First-principles data

the gas-phase dissociative electron attachment e⁻ + AlH2(NMe2) → AlH(NMe2)⁻ + H by ωB97M-V//ωB97X-D3(BJ) (remark: not checked against measurements) -> thermochemical threshold energy at 0 K 2.59 eV
CH$_{2}$NH/Ru(10$\bar{1}$1) adsorption system by optB88-vdW//rev-vdW-DF2 (remark: the same calculation in rev-vdW-DF2 missed its lab check on binding energies) -> harmonic free energy of adsorption at 10 Pa (200 °C) -1.00 eV, harmonic free energy of adsorption at 10 Pa (300 °C) -0.73 eV, harmonic free energy of adsorption at 10 Pa (400 °C) -0.45 eV